Computed values

Within scalar-relativistic ωB97M-V, a neutral Zn atom interacting with a neutral W atom in vacuum (lowest electronic state found, relative to the separated-atom limit) (remark: not checked against measurements) is found to have an interaction energy (0.8 Å apart) of 436.0 eV and an interaction energy (0.9 Å apart) of 261.1 eV.
Within scalar-relativistic CCSD(T), an isolated pair of neutral C and Te atoms (lowest electronic state found, relative to the separate atoms) (remark: not checked against measurements) is found to have an interaction energy (0.15 Å apart) of 10234.4 eV, an interaction energy (0.2 Å apart) of 5969.5 eV, an interaction energy (0.25 Å apart) of 3714.9 eV, an interaction energy (0.3 Å apart) of 2442.7 eV, an interaction energy (0.35 Å apart) of 1694.6 eV and an interaction energy (0.4 Å apart) of 1227.9 eV.
Within scalar-relativistic LDA, a neutral S atom interacting with a neutral Xe atom in vacuum (lowest electronic state found, relative to the separated-atom limit) (remark: not checked against measurements) is found to have an interaction energy (0.25 Å apart) of 8978.4 eV, an interaction energy (0.3 Å apart) of 5981.5 eV, an interaction energy (0.35 Å apart) of 4050.3 eV, an interaction energy (0.4 Å apart) of 2839.3 eV, an interaction energy (0.45 Å apart) of 2063.0 eV and an interaction energy (0.5 Å apart) of 1548.2 eV.
a neutral Be atom interacting with a neutral Rb atom in vacuum (lowest electronic state found, relative to the separated-atom limit) was studied in scalar-relativistic PBE0 (remark: not checked against measurements), where its interaction energy (0.8 Å apart) equals 94.55 eV, its interaction energy (0.9 Å apart) equals 64.32 eV, its interaction energy (1 Å apart) equals 43.91 eV, its interaction energy (1.1 Å apart) equals 30.13 eV, its interaction energy (1.2 Å apart) equals 20.92 eV and its interaction energy (1.3 Å apart) equals 14.72 eV.
Within scalar-relativistic LDA, an isolated pair of neutral Ti and Lu atoms (lowest electronic state found, relative to the separate atoms) (remark: not checked against measurements) is found to have an interaction energy (0.7 Å apart) of 604.0 eV, an interaction energy (0.8 Å apart) of 348.9 eV, an interaction energy (0.9 Å apart) of 204.9 eV, an interaction energy (1 Å apart) of 123.5 eV, an interaction energy (1.1 Å apart) of 75.89 eV and an interaction energy (1.2 Å apart) of 46.92 eV.
Within scalar-relativistic Hartree-Fock, a neutral Y atom interacting with a neutral Ba atom in vacuum (lowest electronic state found, relative to the separated-atom limit) (remark: not checked against measurements) is found to have an interaction energy (0.35 Å apart) of 8386.2 eV, an interaction energy (0.4 Å apart) of 5755.7 eV, an interaction energy (0.45 Å apart) of 4135.5 eV, an interaction energy (0.5 Å apart) of 3076.0 eV, an interaction energy (0.6 Å apart) of 1781.8 eV and an interaction energy (0.7 Å apart) of 1049.4 eV.
a neutral N atom interacting with a neutral Rh atom in vacuum (lowest electronic state found, relative to the separated-atom limit) was studied in scalar-relativistic LDA (remark: not checked against measurements), where its interaction energy (0.15 Å apart) equals 10317.9 eV, its interaction energy (0.2 Å apart) equals 6055.9 eV, its interaction energy (0.25 Å apart) equals 3795.3 eV, its interaction energy (0.3 Å apart) equals 2475.2 eV, its interaction energy (0.35 Å apart) equals 1679.0 eV and its interaction energy (0.4 Å apart) equals 1182.5 eV.
an isolated pair of neutral Al and Cu atoms (lowest electronic state found, relative to the separate atoms) was studied in scalar-relativistic ωB97M-V (remark: not checked against measurements), where its interaction energy (1.8 Å apart) equals -0.399 eV and its interaction energy (2 Å apart) equals -1.711 eV.
a neutral Mn atom interacting with a neutral Kr atom in vacuum (lowest electronic state found, relative to the separated-atom limit) was studied in scalar-relativistic Hartree-Fock (remark: not checked against measurements), where its interaction energy (0.25 Å apart) equals 9380.4 eV, its interaction energy (0.3 Å apart) equals 6179.6 eV, its interaction energy (0.35 Å apart) equals 4195.2 eV, its interaction energy (0.4 Å apart) equals 2859.0 eV, its interaction energy (0.45 Å apart) equals 2021.9 eV and its interaction energy (0.5 Å apart) equals 1482.3 eV.
Within scalar-relativistic PBE0, a neutral K atom interacting with a neutral La atom in vacuum (lowest electronic state found, relative to the separated-atom limit) (remark: not checked against measurements) is found to have an interaction energy (2 Å apart) of 5.803 eV, an interaction energy (2.2 Å apart) of 2.786 eV, an interaction energy (2.4 Å apart) of 1.270 eV, an interaction energy (2.6 Å apart) of 0.496 eV, an interaction energy (2.8 Å apart) of 0.058 eV and an interaction energy (3 Å apart) of -0.216 eV.
Within scalar-relativistic MP2, an isolated pair of neutral Ga and I atoms (lowest electronic state found, relative to the separate atoms) (remark: not checked against measurements) is found to have an interaction energy (2.2 Å apart) of -3.082 eV.
a neutral Li atom interacting with a neutral Lu atom in vacuum (lowest electronic state found, relative to the separated-atom limit) was studied in scalar-relativistic LDA (remark: not checked against measurements), where its interaction energy (0.4 Å apart) equals 669.1 eV, its interaction energy (0.45 Å apart) equals 479.1 eV, its interaction energy (0.5 Å apart) equals 349.3 eV, its interaction energy (0.6 Å apart) equals 196.2 eV, its interaction energy (0.7 Å apart) equals 118.0 eV and its interaction energy (0.8 Å apart) equals 74.30 eV.
Within scalar-relativistic Hartree-Fock, a neutral Kr atom interacting with a neutral I atom in vacuum (lowest electronic state found, relative to the separated-atom limit) (remark: not checked against measurements) is found to have an interaction energy (2.2 Å apart) of 5.116 eV, an interaction energy (2.4 Å apart) of 2.829 eV, an interaction energy (2.6 Å apart) of 1.574 eV, an interaction energy (2.8 Å apart) of 0.879 eV, an interaction energy (3 Å apart) of 0.490 eV and an interaction energy (3.25 Å apart) of 0.234 eV.
Within scalar-relativistic ωB97M-V, an isolated pair of neutral Al and K atoms (lowest electronic state found, relative to the separate atoms) (remark: not checked against measurements) is found to have an interaction energy (0.125 Å apart) of 12269.2 eV, an interaction energy (0.15 Å apart) of 8949.2 eV, an interaction energy (0.2 Å apart) of 5163.4 eV, an interaction energy (0.25 Å apart) of 3244.2 eV, an interaction energy (0.3 Å apart) of 2198.4 eV and an interaction energy (0.35 Å apart) of 1588.7 eV.
a neutral H atom interacting with a neutral Cr atom in vacuum (lowest electronic state found, relative to the separated-atom limit) was studied in scalar-relativistic PBE0 (remark: not checked against measurements), where its interaction energy (0.25 Å apart) equals 387.4 eV, its interaction energy (0.3 Å apart) equals 260.7 eV, its interaction energy (0.35 Å apart) equals 179.4 eV, its interaction energy (0.4 Å apart) equals 126.0 eV, its interaction energy (0.45 Å apart) equals 90.23 eV and its interaction energy (0.5 Å apart) equals 65.90 eV.
Within scalar-relativistic MP2, a neutral Tc atom interacting with a neutral Lu atom in vacuum (lowest electronic state found, relative to the separated-atom limit) (remark: not checked against measurements) is found to have an interaction energy (0.9 Å apart) of 339.8 eV, an interaction energy (1 Å apart) of 198.9 eV, an interaction energy (1.1 Å apart) of 117.0 eV, an interaction energy (1.2 Å apart) of 68.37 eV and an interaction energy (2 Å apart) of -3.145 eV.
a neutral Cr atom interacting with a neutral Te atom in vacuum (lowest electronic state found, relative to the separated-atom limit) was studied in scalar-relativistic r²SCAN (remark: not checked against measurements), where its interaction energy (0.3 Å apart) equals 7963.7 eV, its interaction energy (0.35 Å apart) equals 5378.4 eV, its interaction energy (0.4 Å apart) equals 3778.9 eV, its interaction energy (0.45 Å apart) equals 2738.5 eV, its interaction energy (0.5 Å apart) equals 2008.1 eV and its interaction energy (0.6 Å apart) equals 1087.1 eV.
an isolated pair of neutral Be and Zn atoms (lowest electronic state found, relative to the separate atoms) was studied in scalar-relativistic Hartree-Fock (remark: not checked against measurements), where its interaction energy (0.1 Å apart) equals 8511.4 eV, its interaction energy (0.125 Å apart) equals 5928.9 eV, its interaction energy (0.15 Å apart) equals 4312.0 eV, its interaction energy (0.2 Å apart) equals 2458.1 eV, its interaction energy (0.25 Å apart) equals 1507.6 eV and its interaction energy (0.3 Å apart) equals 985.2 eV.
a neutral B atom interacting with a neutral Cr atom in vacuum (lowest electronic state found, relative to the separated-atom limit) was studied in scalar-relativistic PBE0 (remark: not checked against measurements), where its interaction energy (0.8 Å apart) equals 52.57 eV, its interaction energy (0.9 Å apart) equals 29.95 eV, its interaction energy (1 Å apart) equals 17.27 eV, its interaction energy (1.1 Å apart) equals 10.07 eV, its interaction energy (1.2 Å apart) equals 5.791 eV and its interaction energy (1.3 Å apart) equals 3.115 eV.
Within scalar-relativistic ωB97M-V, a neutral Ne atom interacting with a neutral Bi atom in vacuum (lowest electronic state found, relative to the separated-atom limit) (remark: not checked against measurements; lacks spin-orbit coupling, which matters here) is found to have an interaction energy (0.9 Å apart) of 173.8 eV, an interaction energy (1 Å apart) of 111.9 eV, an interaction energy (1.1 Å apart) of 71.52 eV, an interaction energy (1.2 Å apart) of 45.98 eV, an interaction energy (1.3 Å apart) of 29.89 eV and an interaction energy (1.4 Å apart) of 19.72 eV.
Within scalar-relativistic ωB97M-V, a neutral Rh atom interacting with a neutral Re atom in vacuum (lowest electronic state found, relative to the separated-atom limit) (remark: not checked against measurements; lacks spin-orbit coupling, which matters here) is found to have an interaction energy (1.1 Å apart) of 140.7 eV, an interaction energy (1.2 Å apart) of 84.42 eV, an interaction energy (1.3 Å apart) of 49.80 eV, an interaction energy (1.4 Å apart) of 28.61 eV, an interaction energy (1.5 Å apart) of 15.80 eV and an interaction energy (1.6 Å apart) of 8.193 eV.
Within scalar-relativistic ωB97M-V, a neutral Mg atom interacting with a neutral Ga atom in vacuum (lowest electronic state found, relative to the separated-atom limit) (remark: not checked against measurements) is found to have an interaction energy (0.2 Å apart) of 7115.0 eV, an interaction energy (0.25 Å apart) of 4519.5 eV, an interaction energy (0.3 Å apart) of 2957.1 eV, an interaction energy (0.35 Å apart) of 2004.9 eV, an interaction energy (0.4 Å apart) of 1401.0 eV and an interaction energy (0.45 Å apart) of 1006.4 eV.
Within scalar-relativistic PBE0, a neutral Rb atom interacting with a neutral Sn atom in vacuum (lowest electronic state found, relative to the separated-atom limit) (remark: not checked against measurements) is found to have an interaction energy (1.3 Å apart) of 71.24 eV, an interaction energy (1.4 Å apart) of 49.71 eV, an interaction energy (1.5 Å apart) of 34.82 eV, an interaction energy (1.6 Å apart) of 24.46 eV, an interaction energy (1.8 Å apart) of 12.18 eV and an interaction energy (2 Å apart) of 6.092 eV.
an isolated pair of neutral Cu and Xe atoms (lowest electronic state found, relative to the separate atoms) was studied in scalar-relativistic r²SCAN (remark: not checked against measurements), where its interaction energy (1.3 Å apart) equals 42.53 eV, its interaction energy (1.4 Å apart) equals 27.71 eV, its interaction energy (1.5 Å apart) equals 18.03 eV, its interaction energy (1.6 Å apart) equals 11.63 eV, its interaction energy (1.8 Å apart) equals 4.646 eV and its interaction energy (2 Å apart) equals 1.694 eV.